First-principles data

crystal  symmetry  functional  result
AuAlSn  P4/nmm  DFT-r2SCAN  mean atomic volume 21.4 Å³/atom
AgSn  P63/mmc, #194  DFT-r2SCAN  ρλ figure of merit along the worst transport axis 12.1 ×10⁻¹⁶ Ω m²
KLi2AcI6  R3, #146  r2SCAN+rVV10  mean energy of the filled iodine 5p states measured from the valence band edge -1.07 eV
BaSrB2O5  P21/c  DFT-r2SCAN  calculated band-gap energy 4.95 eV
CsAg3Se2  P-3m1, #164  r2SCAN+rVV10  calculated band-gap energy 2.05 eV
Li2Cu2TiTe4  C2/m, #12  r2SCAN+rVV10  calculated band-gap energy 0.00 eV
ScMoAl  Amm2, #38  DFT-r2SCAN  plasma energy ħω_p 2.59 eV; RMS Fermi velocity 2.60 ×10⁵ m/s; ρ·λ 21.9 ×10⁻¹⁶ Ω m²; minimum plasma frequency 1.63 eV; largest intraband plasma frequency 3.07 eV; figure of merit ρλ along the optimal transport axis 15.5 ×10⁻¹⁶ Ω m²
RaCa2(CO3)2F2  Cmcm, #63  DFT-r2SCAN  c-axis hole mass mh,c 1.9 mₑ; hole effective mass along [100] 11 mₑ; hole effective mass along the b axis 14 mₑ